Simulation summary

[PBEsol] Ir-Pd compound Ir8Pd (#139): electronic density of states near the Fermi level (within about 0.2 eV) = 1.034 states/eV per atom
[LDA] Ga6N3P2As (C222), Se substituting for P, 1 in 4 (remark: doubtful: it includes the strain energy of another functional's geometry): substitution energy E_sub = 0.61 eV
[r2SCAN+D3(BJ)] Nb2IrS6 (C2/m): atomic volume = 19.3 Å3/atom
[LDA] Ru-Co-Al compound RuCo2Al (#225), (110) surface plane, 8.2 Å thick: electronic density of states near the Fermi level (within about 0.2 eV) = 0.963 states/eV per atom, spin polarization ratio near the Fermi energy = -14.15 %, maximum atom-resolved spin moment = 1.345 Bohr magnetons
[r2SCAN] W-Pt compound WPt5 (#65), (010) surface plane, 5.9 Å thick: average nearest-neighbour interatomic distance = 2.685 Å, z_max − z_min of the slab's atomic positions = 3.675 Å, separation of the closest pair of atoms = 2.683 Å
[PET-OMat-S (machine-learned potential)] La2ScRh4P3 (P-4m2), neutral La interstitial, 30-atom cell, from the pure elements: defect formation enthalpy ΔHf = 4.32 eV
[WC] Co-Cu-Al compound Co3CuAl4 (#123), neutral vacant Al site (Va_Al) (13-fold site), supercell size: 32 atoms, reference: pure elements (remark: doubtful: it includes the strain energy of another functional's geometry): defect formation enthalpy ΔHf = 2.60 eV
[PBEsol] Sn6Si3Ge (Imm2): empirical-model Hv = 4.277 GPa, longitudinal sound speed in the polycrystalline material = 4.256 km s⁻¹, isotropic aggregate VS = 2.370 km s⁻¹, θD^el = 256.9 K
[r2SCAN+rVV10] AlAs4In6Sb3 (#8), Mg substitutional on In (Mg_In) (site 3 of 6), site fraction 1/18: calculated E_LUMO − E_HOMO = 0.000 eV
[HSE06] Fe3Co2Ni (P4mm), (110) surface, 3.5 Å film: electronic density of states near the Fermi level (within about 0.2 eV) = 0.268 states/eV per atom, spin polarization ratio near the Fermi energy = -16.96 %, maximum atom-resolved spin moment = 3.340 Bohr magnetons
[r2SCAN] Ge3S6SeSnTe (#160): atomic volume = 22.2 Å3/atom
[LDA] rhombohedral Al4C3, Ge substitutional on C (Ge_C) (5-fold site), site fraction 1/27 (remark: doubtful: it includes the strain energy of another functional's geometry): substitution energy E_sub = 4.11 eV
[PET-OMat-S (machine-learned potential)] Ir-Co-Al compound IrCo2Al4 (#166), (0001) surface plane, 6.5 Å thick: surface formation energy = 1.64 J m⁻²
[HSE06] Zn6SSe2Te3 (Cm), neutral S-on-Te antisite (site 2 of 3), 24-atom cell: mean outward relaxation of the nearest neighbours around the defect = -0.195 Å, largest displacement of a host atom = 0.230 Å
[r2SCAN+SOC] SrPtZn (P4/nmm), (100) surface, 4.3 Å film: work function Φ = 2.62 eV
[PBEsol] Sc-Rh-Pd-Au compound Sc4RhPd2Au (#166), neutral vacant Rh site (Va_Rh), 32-atom simulation cell: electronic density of states near the Fermi level (within about 0.4 eV) = 0.723 states/eV per atom
[PBEsol] TiCoNi2Si2 (titanium cobalt nickel silicide) (#11), (100) surface plane, 11.4 Å thick: work function Φ = 4.71 eV
[HSEsol] Y4AuGaO (yttrium gold gallium oxide) (#11), neutral Au-on-Ga antisite (Au_Ga), 28-atom simulation cell: electronic density of states near the Fermi level (within about 0.4 eV) = 0.394 states/eV per atom
[HSE06] Sr2Ag6In (P-3m1): electronic density of states near the Fermi level (within about 0.4 eV) = 0.375 states/eV per atom
[PBEsol] CoAlGe (P4/nmm), (100) surface, 9.7 Å film (remark: doubtful: the differences between the cells may be largely numerical noise or rounding): work function Φ = 4.80 eV
[PET-OMat-S (machine-learned potential)] Mg2Pb3S5 (magnesium lead sulfide) (#12), Na substitutional on Mg (Na_Mg), site fraction 1/6: substitution energy E_sub = 0.69 eV
[rMS-RPBEl] MgZrTiO5 (C2/m), (100) surface, 10.0 Å film: calculated minimum direct band gap = 3.079 eV
[evGW0@r2SCAN] Cd6STe5 (#21): calculated largest spacing between adjacent energy levels near the Fermi level = 1.331 eV, calculated E_LUMO − E_HOMO = 1.331 eV
[HSE06] Na2TaNbSe3Te (Cm): calculated bandgap energy = 0.89 eV
[r2SCAN] YbCuAs2 (ytterbium copper arsenide) (#129), (100) surface plane, 7.8 Å thick (remark: doubtful): work function Φ = 4.39 eV
[r2SCAN] Cu3Au-type Pt3V, Al substitutional on Pt (Al_Pt), site fraction 1/24: a-axis length = 3.898 Å, average distance from the impurity site to the 12 nearest atoms = 2.739 Å, lattice volume change on a per-atom basis = -0.083 %
[HSE06] Au6InSb (gold indium antimonide) (#25): calculated bandgap energy = 0.00 eV
[r2SCAN] Hf-Ta-Mo compound HfTa5Mo6 (#71), neutral Hf-on-Ta antisite (Hf_Ta) (site 1 of 3), 24-atom simulation cell: electronic density of states near the Fermi level (within about 0.4 eV) = 0.967 states/eV per atom
[r2SCAN+rVV10] Al2CrCuIr2Zr2 (#115), neutral Cu-on-Ir antisite (Cu_Ir) (site 1 of 2), 32-atom simulation cell: electronic density of states near the Fermi level (within about 0.4 eV) = 0.297 states/eV per atom, spin polarization ratio near the Fermi energy = 51.63 %, M_tot per cell = 13.99 Bohr magnetons, maximum atom-resolved spin moment = 3.468 Bohr magnetons
[MS0] HfTi3Ru2 (Amm2) (remark: doubtful: it includes the strain energy of another functional's geometry): formation energy referenced to the I4/mmm phases of Hf2Ru and Ti2Ru = 15.80 meV per atom
[HISS] SnS (P4/nmm), (001) surface, 11.8 Å film: calculated bandgap energy = 1.59 eV; vs observed: bulk SnS (Pnma): band gap 1.08 eV (300 K, optical absorption)
[r2SCAN+SOC] Pt5GaP (platinum gallium phosphide) (#123), neutral vacant Ga site (Va_Ga), 28-atom simulation cell: electronic density of states near the Fermi level (within about 0.4 eV) = 0.420 states/eV per atom